We ran LDA on Li₄AuCl₃ in No. 221 and found that its mh* (harmonic average over directions) is 0.823 m₀.